DFT results

Calculations on potassium chromium bromide (K3CrBr6) (space group P21/c, monoclinic) with r²SCAN+U+rVV10 yield a volume per atom of 31.6 Å³/atom.
With r²SCAN+rVV10, we obtain for potassium zinc bismuth arsenide (K2Zn2BiAs) (space group P-6m2, hexagonal) a volume per atom of 29.2 Å³/atom.